## PtZnAg2 (P4mm), on the lattice of PtAuAg2
MS0 results
density of states within about 0.2 eV of the Fermi energy: 0.284 states/eV per atom
Fermi velocity averaged over the Fermi surface: 10.54 10⁵ m/s

## ordered Si0.5Ge0.5 (Pmma, No. 51), +1.5% biaxial strain in the (010) plane
TASK results
computed band gap E_g: 0.66 eV
observed: Si0.5Ge0.5 (alloy, amorphous): optical gap 1.43 eV (film, hydrogenated a-Si,Ge:H, about 50 at.% Ge, magnetron sputtered, Tauc plot)

## N3 Sc1 Ti2 (P-3m1, No. 164), on the lattice of ScHf2N3
SOGGA results
density of states within about 0.2 eV of the Fermi energy: 0.375 states/eV per atom

## SnGe (P-6m2), -1% uniaxial strain along [0001]
optPBE-vdW results
density of states within about 0.2 eV of the Fermi energy: 0.055 states/eV per atom
total energy per atom referenced to zero strain: 1.011 meV/atom
uniaxial stress (tension positive): -1.005 GPa

## Mo1 Ta4 Ti1 (C2/m, No. 12), -1.5% uniaxial strain along [100]
GAM results
density of states within about 0.2 eV of the Fermi energy: 1.242 states/eV per atom

## Co1 Ta2 (I4/mcm, No. 140), -3% biaxial strain in the (001) plane
PBEsol+DMFT results
maximum dynamically screened moment of a d shell in the paramagnetic state: 0.027 Bohr magnetons
largest instantaneous d-shell moment m_inst: 1.420 Bohr magnetons
quasiparticle mass renormalization: 1.064

## Pt1 Se1 Sr2 (P4/mmm, No. 123)
PET-MAD-S 1.6 (machine-learned potential) results
softest optical mode frequency at q = 0 (negative if unstable): 44.70 cm-1
lattice thermal conductivity at 300 K, averaged over x, y and z: 4.757 W/(m·K)
lattice contribution to the thermal conductivity normal to the c axis at 300 K: 5.068 W/(m·K)
c-axis component of the lattice thermal conductivity tensor at 300 K: 4.135 W/(m·K)
average lattice thermal conductivity of the isotopically pure crystal at 300 K: 4.842 W/(m·K)

## Sr2CdPbS4 (P2/m)
DFT (r2SCAN) results
avg. NN distance at the Cd site (6 neighbors): 2.857 Å

## Ag1 Al1 Ga1 Ni1 (F-43m, No. 216)
SevenNet-l3i5 (machine-learned potential) results
softest optical mode frequency at q = 0 (negative if unstable): 103.5 cm-1

## C1 Se2 Ta1 V1 (P3m1, No. 156)
PBEsol+DMFT results
maximum dynamically screened moment of a d shell in the paramagnetic state: 0.112 Bohr magnetons
largest instantaneous d-shell moment m_inst: 1.785 Bohr magnetons
quasiparticle mass renormalization: 1.123

## Co1 Fe2 (P-3m1, No. 164), +3% biaxial strain in the (0001) plane
DFT-PBEsol results
density of states within about 0.2 eV of the Fermi energy: 0.453 states/eV per atom
spin polarization around the Fermi energy: -19.79 %
highest spin magnetic moment among all atomic sites: 2.726 Bohr magnetons
total energy per atom referenced to zero strain: 27.33 meV/atom
average in-plane normal stress (+ tensile, − compressive): 12.54 GPa

## ordered AlTe0.5Se0.5 (C2, No. 5)
rMS-RPBEl results
density of states within about 0.4 eV of the Fermi energy: 0.387 states/eV per atom
AlTe–AlSe mixing energy (Fm-3m endmembers as reference): 13.96 meV/atom